Task: estimate the HSEsol result for La2NH3 (P-3m1).
Answer: calculated least direct gap 1.78 eV, density 6.37 g/cm³ and energy above competing phases -40 meV/atom